Within PBE, the (10-10) surface of MnFeTe2 (P-3m1) (7.2 Å film) is found to have an electron work function of 4.49 eV.

Within r2SCAN, Rb2SiF6 (Fm-3m) (remark: doubtful) is found to have a lattice parameter a of 8.385 Å. Experimentally, it has a = 8.45 Å (K2PtCl6 type).